Simulation summary

Formula & Case & Method & Remark & Energy relative to AbbA BcAbC stacking [meV per unit cell] & Interlayer spacing between the facing atomic planes [Å] \\
\hline
a parallel bilayer of Bi2Se3 on InSe midway between AbbA BcAbC and AbbA CaBcA stacking & sites lettered from the bottom, anions in capitals, strained to a common lattice & rev-vdW-DF2 & not checked against measurements; sensitive to the choice of valence shells & 20.72 & 3.034 \\